Simulation summary

* trigonal diniobium nitride (#162), O_i, most stable site, O next to 6 Nb and 2 N: DFT (r2SCAN) vibrational energy ħω of O in the fixed host (lowest of three modes) 49 meV, vibrational energy ħω of O in the fixed host (middle of three modes) 49 meV, vibrational energy ħω of O in the fixed host (highest of three modes) 63 meV